* [BiCl₅(H₂O)]²⁻ dissolved in water, singlet octahedral complex: B3LYP-D4/C-PCM with 12 explicit outer waters (remark: a species may have a lower form) d_avg(Bi–Cl) 2.763 angstrom, mean Bi–O(H2O) bond length 2.515 angstrom, number of solute–outer water hydrogen bonds with the solute as donor 2, no. of H-bonds accepted from outer H₂O 10